DFT results

Task: estimate the r2SCAN+rVV10 result for V(Te)[0] (next to 2 Ti and 1 Zr) in monoclinic zirconium titanium tin telluride ZrTi2SnTe8 (No. 10) (24-atom cell, μ_i = μ_i(pure element)) (remark: doubtful: it includes the strain energy of another functional's geometry).
Answer: formation energy 1.69 eV

Task: estimate the rev-vdW-DF2 result for V(Ta)[0] in trigonal TaWSSe3 (No. 156) (24-atom cell, μ_i = μ_i(pure element)).
Answer: formation energy 4.29 eV

Task: estimate the r2SCAN result for a neutral H interstitial in GeS (R3m) (32-atom cell, Ge-rich) (remark: doubtful: it includes the strain energy of another functional's geometry).
Answer: formation energy 1.65 eV

Q: What does MACE-MPA-0 (machine-learned potential) give for V(O)[0] (site 4 of 4) in orthorhombic barium lead zirconium oxide BaPbZr2O6 (No. 38) (30-atom cell, μ_i = μ_i(pure element))?
A: The formation energy is 5.12 eV.

Task: estimate the PBEsol result for V(S)[0] (next to 1 Mg and 3 Zn) in rhombohedral magnesium zinc sulfide MgZn2S3 (No. 160) (24-atom cell, μ_i = μ_i(pure element)).
Answer: formation energy 3.91 eV

Q: What does PBEsol give for V(Ga)[0] in trigonal GaBNSb (No. 156) (36-atom cell, μ_i = μ_i(pure element))?
A: The formation energy is -0.62 eV.

Q: What does PBE give for V(F)[0] in cubic perovskite rubidium cadmium fluoride (40-atom cell, μ_i = μ_i(pure element))?
A: The formation energy is 4.81 eV.

Q: What does RPBE give for N(i)[0] in hexagonal Ge3Si3N8 (No. 174) (28-atom cell, μ_i = μ_i(pure element)) (remark: doubtful: it includes the strain energy of another functional's geometry)?
A: The formation energy is 5.86 eV.

Q: What does PBE give for V(Y)[0] (site 2 of 2) in monoclinic yttrium scandium indium nitride Y2Sc2InN5 (No. 8) (30-atom cell, μ_i = μ_i(pure element)) (remark: doubtful: it includes the strain energy of another functional's geometry)?
A: The formation energy is 8.33 eV.

Q: What does PBEsol give for a neutral Cd vacancy (site 2 of 2) in Cd2HgZn3Te6 (P3m1) (36-atom cell, from the pure elements) (remark: doubtful)?
A: The formation energy is 2.06 eV.

Q: What does PBE+D3 give for Si(C)[0] (site 1 of 2) in hexagonal silicon carbide (No. 186) (biaxially strained by +3.6% in the (0001) plane, supercell of 32 atoms, silicon-rich) (remark: doubtful: it includes the strain energy of another functional's geometry)?
A: The formation energy is 2.78 eV.

Q: What does PET-OMat-S (machine-learned potential) give for Ar(i)[0] in t-lanthanum niobate (24-atom cell, μ_i = μ_i(pure element))?
A: The formation energy is 4.70 eV.